DFT results

With scalar-relativistic LDA, we obtain for an isolated pair of neutral Zn and Ru atoms (lowest electronic state found, relative to the separate atoms) (remark: not checked against measurements) an interaction energy (2.2 Å apart) of -1.184 eV and an interaction energy (2.4 Å apart) of -1.166 eV.

Calculations on a pair of neutral P and W atoms in vacuum (lowest state found, referenced to the free atoms) with scalar-relativistic PBE0 (remark: not checked against measurements; lacks spin-orbit coupling, which matters here) yield an interaction energy (1.5 Å apart) of 9.813 eV, an interaction energy (1.6 Å apart) of 4.153 eV, an interaction energy (1.8 Å apart) of -1.778 eV and an interaction energy (2 Å apart) of -3.691 eV.

With scalar-relativistic CCSD(T), we obtain for an isolated pair of neutral Lu and Au atoms (lowest electronic state found, relative to the separate atoms) (remark: not checked against measurements) an interaction energy (1.4 Å apart) of 45.21 eV, an interaction energy (1.5 Å apart) of 28.38 eV, an interaction energy (1.6 Å apart) of 17.25 eV, an interaction energy (1.8 Å apart) of 5.099 eV, an interaction energy (2 Å apart) of -0.276 eV and an interaction energy (2.2 Å apart) of -2.635 eV.

Calculations on a pair of neutral He and Mg atoms in vacuum (lowest state found, referenced to the free atoms) with scalar-relativistic PBE0 (remark: not checked against measurements) yield an interaction energy (2 Å apart) of 0.682 eV, an interaction energy (2.2 Å apart) of 0.450 eV, an interaction energy (2.4 Å apart) of 0.292 eV, an interaction energy (2.6 Å apart) of 0.184 eV, an interaction energy (2.8 Å apart) of 0.113 eV and an interaction energy (3 Å apart) of 0.067 eV.

Calculations on an isolated pair of neutral Mg and Sr atoms (lowest electronic state found, relative to the separate atoms) with scalar-relativistic LDA (remark: not checked against measurements) yield an interaction energy (0.5 Å apart) of 951.0 eV, an interaction energy (0.6 Å apart) of 544.9 eV, an interaction energy (0.7 Å apart) of 322.3 eV, an interaction energy (0.8 Å apart) of 203.6 eV, an interaction energy (0.9 Å apart) of 136.9 eV and an interaction energy (1 Å apart) of 95.96 eV.

Calculations on an isolated pair of neutral Be and Te atoms (lowest electronic state found, relative to the separate atoms) with scalar-relativistic PBE0 (remark: not checked against measurements) yield an interaction energy (0.125 Å apart) of 9497.4 eV, an interaction energy (0.15 Å apart) of 6935.3 eV, an interaction energy (0.2 Å apart) of 4098.2 eV, an interaction energy (0.25 Å apart) of 2588.7 eV, an interaction energy (0.3 Å apart) of 1709.3 eV and an interaction energy (0.35 Å apart) of 1180.4 eV.

With scalar-relativistic LDA, we obtain for a pair of neutral In and Tl atoms in vacuum (lowest state found, referenced to the free atoms) (remark: not checked against measurements) an interaction energy (0.9 Å apart) of 521.7 eV, an interaction energy (1 Å apart) of 332.3 eV and an interaction energy (1.1 Å apart) of 216.2 eV.

With scalar-relativistic LDA, we obtain for a pair of neutral Sb and Au atoms in vacuum (lowest state found, referenced to the free atoms) (remark: not checked against measurements) an interaction energy (0.9 Å apart) of 514.7 eV, an interaction energy (1 Å apart) of 325.9 eV, an interaction energy (1.1 Å apart) of 209.6 eV, an interaction energy (1.2 Å apart) of 135.4 eV, an interaction energy (1.3 Å apart) of 86.21 eV and an interaction energy (1.4 Å apart) of 54.06 eV.

With scalar-relativistic Hartree-Fock, we obtain for a pair of neutral Ca and Os atoms in vacuum (lowest state found, referenced to the free atoms) (remark: not checked against measurements) an interaction energy (0.7 Å apart) of 652.2 eV, an interaction energy (0.8 Å apart) of 385.1 eV and an interaction energy (0.9 Å apart) of 232.0 eV.

Calculations on a pair of neutral Cd and Sb atoms in vacuum (lowest state found, referenced to the free atoms) with scalar-relativistic r2SCAN (remark: not checked against measurements) yield an interaction energy (2.4 Å apart) of 0.425 eV, an interaction energy (2.6 Å apart) of -0.129 eV and an interaction energy (2.8 Å apart) of -0.323 eV.

Calculations on a pair of neutral Pt and Bi atoms in vacuum (lowest state found, referenced to the free atoms) with scalar-relativistic r2SCAN (remark: not checked against measurements) yield an interaction energy (0.45 Å apart) of 8359.9 eV, an interaction energy (0.5 Å apart) of 5829.6 eV, an interaction energy (0.6 Å apart) of 3082.7 eV, an interaction energy (0.7 Å apart) of 1751.3 eV, an interaction energy (0.8 Å apart) of 1035.2 eV and an interaction energy (0.9 Å apart) of 633.1 eV.

Calculations on a pair of neutral F and S atoms in vacuum (lowest state found, referenced to the free atoms) with scalar-relativistic MP2 (remark: not checked against measurements) yield an interaction energy (0.1 Å apart) of 10714.6 eV, an interaction energy (0.125 Å apart) of 7524.1 eV, an interaction energy (0.15 Å apart) of 5560.4 eV, an interaction energy (0.2 Å apart) of 3310.4 eV, an interaction energy (0.25 Å apart) of 2092.1 eV and an interaction energy (0.3 Å apart) of 1381.6 eV.

With scalar-relativistic LDA, we obtain for an isolated pair of neutral N and Cs atoms (lowest electronic state found, relative to the separate atoms) (remark: not checked against measurements) an interaction energy (1.8 Å apart) of -0.599 eV, an interaction energy (2 Å apart) of -1.044 eV and an interaction energy (2.2 Å apart) of -1.646 eV.

Calculations on a pair of neutral Se and Hf atoms in vacuum (lowest state found, referenced to the free atoms) with scalar-relativistic r2SCAN (remark: not checked against measurements) yield an interaction energy (0.8 Å apart) of 493.9 eV and an interaction energy (0.9 Å apart) of 304.0 eV.

With scalar-relativistic MP2, we obtain for a pair of neutral Ar and W atoms in vacuum (lowest state found, referenced to the free atoms) (remark: not checked against measurements; lacks spin-orbit coupling, which matters here) an interaction energy (1 Å apart) of 140.6 eV, an interaction energy (1.1 Å apart) of 91.24 eV, an interaction energy (1.2 Å apart) of 60.58 eV, an interaction energy (1.3 Å apart) of 40.88 eV, an interaction energy (1.4 Å apart) of 27.34 eV and an interaction energy (1.5 Å apart) of 18.28 eV.

Calculations on a pair of neutral Au and Tl atoms in vacuum (lowest state found, referenced to the free atoms) with scalar-relativistic ωB97M-V (remark: not checked against measurements) yield an interaction energy (0.45 Å apart) of 8301.3 eV, an interaction energy (0.5 Å apart) of 5777.1 eV, an interaction energy (0.6 Å apart) of 3040.7 eV, an interaction energy (0.7 Å apart) of 1720.7 eV, an interaction energy (0.8 Å apart) of 1015.8 eV and an interaction energy (0.9 Å apart) of 621.1 eV.

With scalar-relativistic Hartree-Fock, we obtain for a pair of neutral Te and Ta atoms in vacuum (lowest state found, referenced to the free atoms) (remark: not checked against measurements) an interaction energy (0.4 Å apart) of 8285.5 eV, an interaction energy (0.45 Å apart) of 5714.6 eV, an interaction energy (0.5 Å apart) of 4070.7 eV, an interaction energy (0.6 Å apart) of 2221.3 eV, an interaction energy (0.7 Å apart) of 1273.7 eV and an interaction energy (0.8 Å apart) of 754.1 eV.

With scalar-relativistic r2SCAN, we obtain for an isolated pair of neutral Si and W atoms (lowest electronic state found, relative to the separate atoms) (remark: not checked against measurements; lacks spin-orbit coupling, which matters here) an interaction energy (0.9 Å apart) of 185.4 eV, an interaction energy (1 Å apart) of 117.6 eV, an interaction energy (1.1 Å apart) of 74.34 eV, an interaction energy (1.2 Å apart) of 47.50 eV, an interaction energy (1.3 Å apart) of 29.86 eV and an interaction energy (1.4 Å apart) of 18.29 eV.

With scalar-relativistic LDA, we obtain for a pair of neutral Ar and Co atoms in vacuum (lowest state found, referenced to the free atoms) (remark: not checked against measurements) an interaction energy (0.5 Å apart) of 928.0 eV, an interaction energy (0.6 Å apart) of 517.4 eV, an interaction energy (0.7 Å apart) of 281.1 eV, an interaction energy (0.8 Å apart) of 159.9 eV, an interaction energy (0.9 Å apart) of 96.55 eV and an interaction energy (1 Å apart) of 61.37 eV.

Calculations on a pair of neutral Li and Mg atoms in vacuum (lowest state found, referenced to the free atoms) with scalar-relativistic MP2 (remark: not checked against measurements) yield an interaction energy (0.25 Å apart) of 587.4 eV, an interaction energy (0.3 Å apart) of 413.4 eV, an interaction energy (0.35 Å apart) of 309.6 eV, an interaction energy (0.4 Å apart) of 240.2 eV, an interaction energy (0.45 Å apart) of 186.1 eV and an interaction energy (0.5 Å apart) of 143.7 eV.

Calculations on a pair of neutral Cl and Sn atoms in vacuum (lowest state found, referenced to the free atoms) with scalar-relativistic MP2 (remark: not checked against measurements; less sure, as one determinant describes the pair poorly) yield an interaction energy (0.5 Å apart) of 1547.1 eV.

Calculations on a pair of neutral O and Te atoms in vacuum (lowest state found, referenced to the free atoms) with scalar-relativistic r2SCAN (remark: not checked against measurements) yield an interaction energy (0.2 Å apart) of 7700.3 eV, an interaction energy (0.25 Å apart) of 4747.5 eV, an interaction energy (0.3 Å apart) of 3122.8 eV, an interaction energy (0.35 Å apart) of 2174.6 eV, an interaction energy (0.4 Å apart) of 1570.6 eV and an interaction energy (0.45 Å apart) of 1148.6 eV.

With scalar-relativistic LDA, we obtain for a pair of neutral Sc and Cu atoms in vacuum (lowest state found, referenced to the free atoms) (remark: not checked against measurements) an interaction energy (0.2 Å apart) of 11207.5 eV, an interaction energy (0.25 Å apart) of 6824.3 eV, an interaction energy (0.3 Å apart) of 4379.2 eV, an interaction energy (0.35 Å apart) of 2962.1 eV, an interaction energy (0.4 Å apart) of 2098.6 eV and an interaction energy (0.45 Å apart) of 1531.0 eV.

With scalar-relativistic r2SCAN, we obtain for a pair of neutral He and Br atoms in vacuum (lowest state found, referenced to the free atoms) (remark: not checked against measurements) an interaction energy (2.2 Å apart) of 0.248 eV, an interaction energy (2.4 Å apart) of 0.116 eV, an interaction energy (2.6 Å apart) of 0.052 eV and an interaction energy (2.8 Å apart) of 0.023 eV.